Q: What does BEEF-vdW give for cadmium incorporated on the gold sublattice in tetragonal Sc-Ni-Au compound Sc3NiAu2 (P4/mmm) (sublattice concentration 1/8)?
A: The electronic density of states near the Fermi level (within about 0.4 eV) is 0.855 states/eV per atom.

Task: estimate the r2SCAN result for manganese incorporated on the palladium sublattice (12-fold site) in tetragonal palladium silver selenide (Pd5AgSe) (P4/mmm) (sublattice concentration 1/20).
Answer: electronic density of states near the Fermi level (within about 0.4 eV) 0.467 states/eV per atom, spin polarisation near the Fermi level -4.32 %, net magnetic moment of the simulation cell (spin only) 4.87 Bohr magnetons and maximum atom-resolved spin moment 4.409 Bohr magnetons

Task: estimate the r2SCAN result for a neutral vacant barium site in tetragonal Ba-Ag-Al-Sn compound Ba2Ag3Al4Sn (P-4m2) (supercell size: 30 atoms).
Answer: electronic density of states near the Fermi level (within about 0.4 eV) 0.511 states/eV per atom

Q: What does HSE06 give for hexagonal Cu-In compound Cu5In (P-62m)?
A: The electronic density of states near the Fermi level (within about 0.4 eV) is 0.234 states/eV per atom.